Simulation summary

compound; symmetry; method; result
Nb₂C; P-3m1; r2SCAN; "square root of the per-axis mean-square displacement (MSD) of Nb at 0 K 0.031 Å; square root of the per-axis mean-square displacement (MSD) of C at 0 K 0.051 Å"
pyrite-type NiSe₂; -; r2SCAN; "square root of the per-axis mean-square displacement (MSD) of Ni at 0 K 0.044 Å; square root of the per-axis mean-square displacement (MSD) of Se at 0 K 0.039 Å"
ordered TiGe₁.₅Si₀.₅; Pmma; r2SCAN; "square root of the per-axis mean-square displacement (MSD) of Ti at 0 K 0.040 Å; square root of the per-axis mean-square displacement (MSD) of Ge at 0 K 0.039 Å; square root of the per-axis mean-square displacement (MSD) of Si at 0 K 0.048 Å"
NdNi2Al3; P6/mmm; r2SCAN; "square root of the per-axis mean-square displacement (MSD) of Nd at 0 K 0.033 Å; square root of the per-axis mean-square displacement (MSD) of Ni at 0 K 0.047 Å; square root of the per-axis mean-square displacement (MSD) of Al at 0 K 0.050 Å"
BaAsF; Cmcm; r2SCAN+rVV10; "square root of the per-axis mean-square displacement (MSD) of Ba at 0 K 0.039 Å; square root of the per-axis mean-square displacement (MSD) of As at 0 K 0.049 Å; square root of the per-axis mean-square displacement (MSD) of F at 0 K 0.066 Å"
Fe₈N; I4/mmm; r2SCAN; "square root of the per-axis mean-square displacement (MSD) of Fe at 0 K 0.039 Å; square root of the per-axis mean-square displacement (MSD) of N at 0 K 0.051 Å"
SrCuSF; P4/nmm; r2SCAN; "square root of the per-axis mean-square displacement (MSD) of Sr at 0 K 0.041 Å; square root of the per-axis mean-square displacement (MSD) of Cu at 0 K 0.059 Å; square root of the per-axis mean-square displacement (MSD) of S at 0 K 0.052 Å; square root of the per-axis mean-square displacement (MSD) of F at 0 K 0.060 Å"
Gd₃ScO₆; Cmc2₁; r2SCAN; "square root of the per-axis mean-square displacement (MSD) of Gd at 0 K 0.031 Å; square root of the per-axis mean-square displacement (MSD) of Sc at 0 K 0.040 Å; square root of the per-axis mean-square displacement (MSD) of O at 0 K 0.057 Å"
La₂SiO₄Se; Pbcm; r2SCAN; "square root of the per-axis mean-square displacement (MSD) of La at 0 K 0.035 Å; square root of the per-axis mean-square displacement (MSD) of Si at 0 K 0.041 Å; square root of the per-axis mean-square displacement (MSD) of O at 0 K 0.056 Å; square root of the per-axis mean-square displacement (MSD) of Se at 0 K 0.046 Å"
La2InSbO7; Imma; r2SCAN; "square root of the per-axis mean-square displacement (MSD) of La at 0 K 0.033 Å; square root of the per-axis mean-square displacement (MSD) of In at 0 K 0.032 Å; square root of the per-axis mean-square displacement (MSD) of Sb at 0 K 0.028 Å; square root of the per-axis mean-square displacement (MSD) of O at 0 K 0.056 Å"
LuGaO₃; P6₃cm; r2SCAN; "square root of the per-axis mean-square displacement (MSD) of Lu at 0 K 0.028 Å; square root of the per-axis mean-square displacement (MSD) of Ga at 0 K 0.035 Å; square root of the per-axis mean-square displacement (MSD) of O at 0 K 0.052 Å"
HoCoGe; Pnma; r2SCAN; "square root of the per-axis mean-square displacement (MSD) of Ho at 0 K 0.033 Å; square root of the per-axis mean-square displacement (MSD) of Co at 0 K 0.044 Å; square root of the per-axis mean-square displacement (MSD) of Ge at 0 K 0.039 Å"
CaCoFeF₆; P4₂nm; r2SCAN+U; "square root of the per-axis mean-square displacement (MSD) of Ca at 0 K 0.049 Å; square root of the per-axis mean-square displacement (MSD) of Co at 0 K 0.043 Å; square root of the per-axis mean-square displacement (MSD) of Fe at 0 K 0.044 Å; square root of the per-axis mean-square displacement (MSD) of F at 0 K 0.068 Å"
Sr₂OTe; P4/nmm; r2SCAN+rVV10; "square root of the per-axis mean-square displacement (MSD) of Sr at 0 K 0.044 Å; square root of the per-axis mean-square displacement (MSD) of O at 0 K 0.060 Å; square root of the per-axis mean-square displacement (MSD) of Te at 0 K 0.041 Å"
MgCo₂S₄; Fd-3m; r2SCAN; "square root of the per-axis mean-square displacement (MSD) of Mg at 0 K 0.054 Å; square root of the per-axis mean-square displacement (MSD) of Co at 0 K 0.037 Å; square root of the per-axis mean-square displacement (MSD) of S at 0 K 0.046 Å"
Sr₂ZnAsP; Cmc2₁; r2SCAN+rVV10; "square root of the per-axis mean-square displacement (MSD) of Sr at 0 K 0.043 Å; square root of the per-axis mean-square displacement (MSD) of Zn at 0 K 0.050 Å; square root of the per-axis mean-square displacement (MSD) of As at 0 K 0.042 Å; square root of the per-axis mean-square displacement (MSD) of P at 0 K 0.052 Å"
BaCu₂O₂; I4₁/amd; r2SCAN; "square root of the per-axis mean-square displacement (MSD) of Ba at 0 K 0.040 Å; square root of the per-axis mean-square displacement (MSD) of Cu at 0 K 0.051 Å; square root of the per-axis mean-square displacement (MSD) of O at 0 K 0.064 Å"
GaCrS3; C2/c; r2SCAN; "square root of the per-axis mean-square displacement (MSD) of Ga at 0 K 0.042 Å; square root of the per-axis mean-square displacement (MSD) of Cr at 0 K 0.041 Å; square root of the per-axis mean-square displacement (MSD) of S at 0 K 0.051 Å"
LiNdP₄N₈; Pnma; r2SCAN; "square root of the per-axis mean-square displacement (MSD) of Li at 0 K 0.078 Å; square root of the per-axis mean-square displacement (MSD) of Nd at 0 K 0.033 Å; square root of the per-axis mean-square displacement (MSD) of P at 0 K 0.036 Å; square root of the per-axis mean-square displacement (MSD) of N at 0 K 0.051 Å"
AgScZrS₄; Imma; r2SCAN; "square root of the per-axis mean-square displacement (MSD) of Ag at 0 K 0.047 Å; square root of the per-axis mean-square displacement (MSD) of Sc at 0 K 0.049 Å; square root of the per-axis mean-square displacement (MSD) of Zr at 0 K 0.042 Å; square root of the per-axis mean-square displacement (MSD) of S at 0 K 0.051 Å"
BaSrGaGeN; P2₁/m; r2SCAN+rVV10; "square root of the per-axis mean-square displacement (MSD) of Ba at 0 K 0.039 Å; square root of the per-axis mean-square displacement (MSD) of Sr at 0 K 0.044 Å; square root of the per-axis mean-square displacement (MSD) of Ga at 0 K 0.043 Å; square root of the per-axis mean-square displacement (MSD) of Ge at 0 K 0.045 Å; square root of the per-axis mean-square displacement (MSD) of N at 0 K 0.066 Å"
rutile FeF₂; -; r2SCAN+U; "square root of the per-axis mean-square displacement (MSD) of Fe at 0 K 0.043 Å; square root of the per-axis mean-square displacement (MSD) of F at 0 K 0.065 Å"
AgNiF₆; R-3; r2SCAN+U; "square root of the per-axis mean-square displacement (MSD) of Ag at 0 K 0.036 Å; square root of the per-axis mean-square displacement (MSD) of Ni at 0 K 0.039 Å; square root of the per-axis mean-square displacement (MSD) of F at 0 K 0.065 Å"
Ag2WS4; P-42m; r2SCAN+rVV10; "square root of the per-axis mean-square displacement (MSD) of Ag at 0 K 0.054 Å; square root of the per-axis mean-square displacement (MSD) of W at 0 K 0.034 Å; square root of the per-axis mean-square displacement (MSD) of S at 0 K 0.056 Å"
Sr₂AlO₄; I4/mmm; r2SCAN; "square root of the per-axis mean-square displacement (MSD) of Sr at 0 K 0.039 Å; square root of the per-axis mean-square displacement (MSD) of Al at 0 K 0.045 Å; square root of the per-axis mean-square displacement (MSD) of O at 0 K 0.058 Å"
BaP15; P-1; r2SCAN+rVV10; "square root of the per-axis mean-square displacement (MSD) of Ba at 0 K 0.043 Å; square root of the per-axis mean-square displacement (MSD) of P at 0 K 0.055 Å"
CrMoS₄; P-6m2; r2SCAN+rVV10; "square root of the per-axis mean-square displacement (MSD) of Cr at 0 K 0.040 Å; square root of the per-axis mean-square displacement (MSD) of Mo at 0 K 0.032 Å; square root of the per-axis mean-square displacement (MSD) of S at 0 K 0.046 Å"
Sc₄O; Cmce; r2SCAN; "square root of the per-axis mean-square displacement (MSD) of Sc at 0 K 0.047 Å; square root of the per-axis mean-square displacement (MSD) of O at 0 K 0.059 Å"
RbCu₃S₂; C2/m; r2SCAN; "square root of the per-axis mean-square displacement (MSD) of Rb at 0 K 0.051 Å; square root of the per-axis mean-square displacement (MSD) of Cu at 0 K 0.056 Å; square root of the per-axis mean-square displacement (MSD) of S at 0 K 0.054 Å"
KCO2N3; P21/c; r2SCAN; "square root of the per-axis mean-square displacement (MSD) of K at 0 K 0.068 Å; square root of the per-axis mean-square displacement (MSD) of C at 0 K 0.071 Å; square root of the per-axis mean-square displacement (MSD) of O at 0 K 0.082 Å; square root of the per-axis mean-square displacement (MSD) of N at 0 K 0.074 Å"
NiPS₃; R-3; r2SCAN+rVV10; "square root of the per-axis mean-square displacement (MSD) of Ni at 0 K 0.047 Å; square root of the per-axis mean-square displacement (MSD) of P at 0 K 0.045 Å; square root of the per-axis mean-square displacement (MSD) of S at 0 K 0.051 Å"
CuFe₅O₈; F-43m; r2SCAN+U; "square root of the per-axis mean-square displacement (MSD) of Cu at 0 K 0.046 Å; square root of the per-axis mean-square displacement (MSD) of Fe at 0 K 0.040 Å; square root of the per-axis mean-square displacement (MSD) of O at 0 K 0.053 Å"